First-principles data

Formula & Space group & Functional & Remark & Result & experiment \\
\hline
MnP-type WP & Pnma & DFT (PBE) & - & crystallographic density D$_x$ 12.13 g/cc; energy relative to the most stable decomposition products 29 meV per atom; crystal binding energy relative to isolated atoms 6.32 eV/atom; electronic density of states at the Fermi level N(E$_F$) 0.41 per eV per atom & density = 12.4 g/cm³ \\
Li4TaO4F & C2/m & r²SCAN+rVV10 & - & net spin moment 0.00 Bohr magnetons per atom & - \\
InP on GaInAs2 at +0.5% strain, cation first & - & HSE06 with PBE spin-orbit shift and PBE potential alignment & positive if it keeps its carrier in the second material & valence band offset 0.426 eV; CBO 0.412 eV & - \\
fcc scandium(II) hydride & - & r²SCAN+rVV10 & - & net spin moment 0.00 Bohr magnetons per atom & - \\
hexagonal CuSnTi & #186 & r2SCAN meta-GGA & - & crystallographic density D$_x$ 7.59 g/cc; energy relative to the most stable decomposition products 9 meV per atom; crystal binding energy relative to isolated atoms 4.18 eV/atom; electronic density of states at the Fermi level N(E$_F$) 0.45 per eV per atom & - \\
monoclinic Cs$_5$GdO$_4$ & #11 & r2SCAN meta-GGA & - & heat of formation -1.80 eV/atom & - \\
Nb Σ3(111) grain boundary co-doped with C and Re & - & PBE & - & solute segregation energy ΔE$_{seg}$ -0.230 eV per solute; grain-boundary embrittlement energy E$_{emb}$ -0.367 eV per solute; GB excess volume 0.670 angstrom & - \\
monoclinic Lu$_3$SbSe$_6$ & #15 & r²SCAN+rVV10 & - & computed band gap 1.38 eV & - \\
orthorhombic CsNO$_2$ (caesium nitrite) & #44 & r²SCAN+rVV10 & - & average volume per atom 24.5 Å^3/atom & - \\
orthorhombic CdHg$_2$S$_4$Zn & #25 & r²SCAN+rVV10 & - & net spin moment 0.00 Bohr magnetons per atom & - \\
monoclinic AuBa$_2$Pd & #11 & r2SCAN meta-GGA & - & average volume per atom 32.2 Å^3/atom & - \\
rhombohedral H$_6$KMg$_2$Na & #155 & r2SCAN meta-GGA & - & average volume per atom 11.9 Å^3/atom & - \\
rhombohedral Se$_4$TeZn$_5$ & #160 & r²SCAN+rVV10 & - & average volume per atom 23.5 Å^3/atom & - \\
rhombohedral Na$_2$SnCl$_6$ (disodium hexachlorostannate) & #148 & r²SCAN+rVV10 & - & crystallographic density D$_x$ 2.76 g/cc; energy relative to the most stable decomposition products 6 meV per atom; crystal binding energy relative to isolated atoms 3.17 eV/atom & - \\
ZnTe (dopant: As, doping density: 10^19.25/cm³, growth: 1000 °C at anion share 0.35) & - & HSE (33% exact exchange) defect energies in mass action & in holes, at the solubility limit & log10 doping limit (cm⁻³) 19.60 & - \\
tris(dimethylamino)silane (TDMAS) at 100 °C & - & B3LYP-D3(BJ) saddle energies with OrbMol vibrations in transition-state theory and a hole-coating simulation & - & log10 of the saturation exposure for the hole, in Pa·s 6.45; decimal logarithm of the fractional coverage on the more slowly coated surface -9.41 & - \\